Computed values

molybdenum–cadmium neutral-atom pair in isolation, lowest state found, impact parameter b = 0, vs. Ecm by scalar-relativistic LDA (remark: not checked against measurements) -> distance of closest approach at 1 eV 2.197 angstrom, distance of closest approach at 3 eV 2.027 angstrom, distance of closest approach at 10 eV 1.757 angstrom, distance of closest approach at 30 eV 1.483 angstrom, distance of closest approach at 100 eV 1.178 angstrom, distance of closest approach at 300 eV 0.928 angstrom
Σ29 (520)[001] symmetric tilt grain boundary in CsCl-type RhAl by r2SCAN -> minimum Al-Al distance 2.59 angstrom, min. Al-Rh interatomic distance, d_min 2.44 angstrom, minimum Rh-Rh distance 2.56 angstrom
Al3Cu2 (P-3m1), V_{Al}, Al 2d site by r2SCAN -> relaxation volume in a 180-site supercell -5.1 Å^3, separation between the vacancy center and the closest copper atom 2.45 angstrom
the gas-phase dissociation Nb(SH)2 → Nb(SH) + SH by PBE0-D3(BJ)//ωB97X-D3(BJ) (remark: not checked against measurements) -> ΔE_diss(0 K) 3.64 eV
W-rich antiphase boundary on (0 0 1) with displacement vector 1/3[0 0 -1] in C11b WSi2 by PBEsol + Landauer transport (remark: the same calculation in r2SCAN missed its lab check on pure metals' clean boundaries; sensitive to the cell, as the crystal has few channels) -> specific resistance 14.5 fΩ m², mean electron reflectivity 68.6 %, G/A (Landauer) 0.04732 ×10¹⁵ S/m²
interstitial O in amorphous InGaZnO4 (cooled at 270 K/ps), at a site where it rests at charge 0 as a peroxide ion, with O bonded to In at 2.17 Å, In at 2.23 Å, In at 2.24 Å, and O bonded to Ga at 1.90 Å, In at 2.25 Å by HSE06 (relaxed in HSE06) (remark: a learned potential made the glass; not checked against measurements, and a related check on crystals missed; one site in one model; a lower form of another sort isn't counted) -> E_CBM - E(0/-1) 0.66 eV, E_CBM - E(-1/-2) 1.53 eV, E(0/-1) - E_VBM 1.81 eV, E(-1/-2) - E_VBM 0.94 eV
elementary step SiF4* → SiF3* + F* on Si-covered Mo(321) with 16.2 preadsorbed Si atoms per nm², 1.11 nm² surface supercell by rev-vdW-DF2 (remark: this method missed its lab check on clean surfaces' barriers; the clean surface's value is doubtful; it binds differently on the clean surface) -> difference in gas-referenced transition-state energy between the covered and clean surfaces (covered − clean) 1.03 eV
gaseous BH2(NHtBu), name: (tert-butylamino)borane by ωB97M-V//ωB97X-D3(BJ) -> vertical ionization energy 9.87 eV
Al2NiSc (Cmcm) by r2SCAN (remark: not checked against measurements) -> contribution of open sheets to the total Fermi surface area 79 %, closed hole pocket share of the Fermi surface area 21 %
non-crystalline Al2O3 carrying 7.2 OH per nm² of surface, surface O atom (bonded to 2 Al; accepting an H bond from N; 2.4 Å below the adsorbate-free surface's top heavy atom) beside reacted W(NtBu)2(NMe2)2 (turned into C12H31N4W (with H from the slab, on O)), adsorbate coverage of 0.45 per nm² by r2SCAN ΔSCF on r2SCAN+rVV10 geometries (remark: its lab check passed, but had no case like this; one small patch, and a learned potential made the glass; the surface is metastable, as it has a lower form; other products may be lower) -> O 1s XPS binding energy referred to the vacuum level of the surface before adsorption and calibrated to a single measured peak 535.36 eV, O 1s binding energy shift relative to the substrate peak -0.68 eV, O 1s core-level shift excluding final-state screening, relative to the same line of the substrate -0.46 eV, final-state component of the O 1s CLS (referenced to the substrate line) -0.22 eV
fully passivated Si(100)-2×1 with one OH on each dimer atom along one side of the row and one H on each along the other, band of the Si-O stretch of OH bonded to Si (2 modes per cell) at the reacting site before the step O-H* + Hf(NEtMe)4 → O-Hf(NEtMe)3* + HNEtMe, 1.2 nm² supercell by PBEsol (remark: not checked against measurements; rough, from few k-points) -> in-plane infrared intensity Ix + Iy per cell 170 km/mol
methylated amorphous SiO2 as a model for SiOCH, with 2.8 Si–CH3 nm⁻² and 1.4 OH nm⁻², reaction OH* + OctSH → C8H17S* + H2O (OctSH = 1-octanethiol), 2.90 nm² surface unit cell by HSE06-D3(BJ)//r2SCAN+rVV10 (remark: not checked against measurements; one patch of a glass that a learned potential made; the slab may have a lower form) -> ΔE, separated reactants → adsorbed products -0.21 eV, reaction energy from the separated reactants to the separated products -0.08 eV, reaction energy for desorption of the gaseous product 0.13 eV
clean ruthenium (0001) surface, tricarbonyl(trimethylenemethane)ruthenium adsorbed on a full inhibitor layer of benzotriazole (bound by benzotriazole → C6H5N3*; 1.9 per nm²), less one molecule per cell,, 1.57 nm² surface unit cell by r2SCAN+rVV10 -> minimum C(molecule)–Ru(surface) distance 1.97 angstrom, Δz of the precursor's Ru from the undisturbed layer's top heavy atom, positive above it 0.0 angstrom, q_Bader of the adsorbed molecule -1.41 e
clean tungsten (110) surface, reaction Mo(NtBu)2(NMe2)2 → Mo(NtBu)2(NMe2)* + NMe2* (Mo(NtBu)2(NMe2)2 = bis(tert-butylimido)bis(dimethylamido)molybdenum) at a full inhibitor layer of butanal (bound by butanal → C4H7O* + ½ H2; 4.0 per nm²), less one molecule per cell,, lateral cell area 1.48 nm², under 10 Pa of gas by transition-state theory on optB88-vdW//r2SCAN+rVV10 (remark: not checked against measurements; the inhibitors move aside, over an unknown barrier; the product can fall back, so it assumes a further step that takes 1 s; with estimated vibrations) -> lg(r_net / s⁻¹) per site, competing pathways excluded, T = 150 °C -13.7, lg(r_net / s⁻¹) per site, competing pathways excluded, T = 250 °C -12.6, lg(r_net / s⁻¹) per site, competing pathways excluded, T = 350 °C -13.5
gas-phase silylation Pt(CH3)2(cod) + Si2H6 → Pt(SiH3)(CH3)(cod) + SiH3CH3, cod: 1,5-cyclooctadiene by ωB97X-D3(BJ) -> S(TS) − ΣS(isolated starting reactants) at 298 K and 1 bar for step 1 of 2 on the singlet path -191.1 J/(mol K), ΔE_ZPE (separated reactants → transition state of singlet step 1 of 2) 11.8 kJ/mol
the gas-phase reaction YCp3(py) → YCp3 + pyridine, py: pyridine by a collision-limit estimate on r2SCAN-D4//PBE0-D3(BJ) (remark: not checked against measurements) -> upper bound on log10(k∞/s⁻¹) at 200 °C 10.2, upper bound on log10(k∞/s⁻¹) at 300 °C 11.6, upper bound on log10(k∞/s⁻¹) at 400 °C 12.5
gaseous CrCl2, name: chromium dichloride by ωB97M-V//ωB97X-D3(BJ) (remark: not checked against measurements) -> vertical ionization energy 10.11 eV, adiabatic ionisation potential (AIP) 9.81 eV, VEA 2.13 eV, AEA 2.53 eV, vertical detachment energy (VDE) of the anion 2.65 eV
a 2-atom Rh cluster on bare MgO(100), lowest form found, unreacted with the surface by r2SCAN+rVV10 (remark: this method missed its lab check) -> average adatom–adatom binding energy per atom of the cluster, isolated-adatom reference (positive = attractive) 0.89 eV, energy required to detach a single atom from the cluster onto the bare surface as an isolated adatom 1.79 eV, E_form per atom (vs. bulk metal) 3.38 eV, Eb/n relative to isolated gas-phase atoms (positive = bound) 2.41 eV
protolytic elimination of H2 from SiH2Cl2 + N2H4 to form SiHCl2NHNH2 in the gas phase by transition-state theory with Eckart tunneling on PW6B95-D3(BJ)//ωB97X-D3(BJ) (remark: the same calculation in ωB97M-V missed its lab check on rates) -> log10 rate constant (cm3 molecule-1 s-1, 100 °C, high-P limit) -31.4, log10 rate constant (cm3 molecule-1 s-1, 200 °C, high-P limit) -28.0, log10 rate constant (cm3 molecule-1 s-1, 300 °C, high-P limit) -25.6, log10 rate constant (cm3 molecule-1 s-1, 400 °C, high-P limit) -23.8
wurtzite-structure GaN with 8.33% of its cation sites occupied by Sc, (0001) thin film under +3% biaxial strain, one quasirandom Ga44Sc4N48 supercell by LDA (remark: not checked against measurements) -> electromechanical coupling factor kt² 7.1 %
gallium(III) arsenide, Co_{i} by r2SCAN -> r_min(Co–Ga), charge state q = +1 2.52 angstrom
non-crystalline Ga-Zn oxide of metal composition Ga:Zn = 1:1, Zn atom (neighbours O at 1.90, 1.93 and 1.94 Å; nearest metal Ga at 2.82 Å; 2.62 Å from the defect) at an O vacancy (charge +1; the missing O was bonded to 2 Ga and 1 Zn; nearest metals Ga at 1.8 Å, Ga at 1.9 Å, Zn at 2.6 Å, Ga at 3.5 Å and Ga at 3.8 Å) by LAK on r2SCAN geometries (remark: not checked against measurements; a learned potential made the glass; the isotropic part lacks core polarization; this form is never the stable one in HSE06) -> ⁶⁷Zn isotropic hf coupling -3.8 MHz, smallest-magnitude principal component of the zinc-67 hyperfine interaction -2.8 MHz, ⁶⁷Zn hyperfine coupling Ayy (intermediate-magnitude principal value) -4.0 MHz, ⁶⁷Zn hyperfine principal value (largest in magnitude) -4.5 MHz
gas-phase dissociative electron attachment e⁻ + InMe(Me-amd) → In(Me-amd) + CH3⁻, Me-amd: N,N'-dimethylacetamidinato by B2GP-PLYP-D3(BJ)//ωB97X-D3(BJ) (remark: not checked against measurements) -> thermodynamic threshold energy at 0 K 0.85 eV
BN (F-43m), C on N's site, charge 0, spin 1/2, about C3v symmetry, nucleus: N with 4 B at 1.53 to 1.58 Å, 2.62 Å from the atom with the most spin, mean of 3 alike by PBEsol on HSE06 geometries -> ¹⁴N isotropic hyperfine coupling constant 2.32 MHz, b(¹⁴N) in A∥ = a + 2b 2.48 MHz, e²Qq/h (¹⁴N) 0.41 MHz, spin density integrated over the atom's Voronoi cell 0.038 electrons